Computed values

Formula & Symmetry & Method & Formation energy [eV/atom] \\
\hline
CaLaIn2 & I4/mmm & DFT (r2SCAN) & -0.6 \\
MoRh$_7$ intermetallic & Fm-3m & DFT (r2SCAN) & -0.1 \\
Sn$_3$Se (tin selenide) & Pmm2 & r²SCAN+rVV10 & -0.2 \\
Ba$_2$Pd$_8$As (barium palladium arsenide) & Amm2 & DFT (r2SCAN) & -0.6 \\
BaCu$_2$Se$_2$ (barium copper selenide) & P-3m1 & DFT (r2SCAN) & -1.0 \\
Pd$_6$Cu$_2$Au intermetallic & Fmmm & DFT (r2SCAN) & -0.1 \\
LaRh$_4$Sn intermetallic & F-43m & DFT (r2SCAN) & -0.4 \\
NaTlPuF$_6$ (sodium thallium plutonium fluoride) & P-31c & DFT (r2SCAN) & -3.2 \\
KEuCuH$_4$ (potassium europium copper hydride) & P2$_1$/m & DFT (r2SCAN) & -0.4 \\
LiPtInO4 & Imma & DFT (r2SCAN) & -1.4 \\
CaMgAu$_2$Sb$_2$ (calcium magnesium gold antimonide) & Pm & DFT (r2SCAN) & -0.7 \\
FeRh$_6$Zn$_5$ intermetallic & Immm & DFT (r2SCAN) & -0.4 \\